{"compound": "aqueous [Rh(H2O)6]³⁺", "system": "octahedral, singlet", "method": "B3LYP-D4/C-PCM with no outer waters", "Rh–OH₂ distance [Å]": 2.040}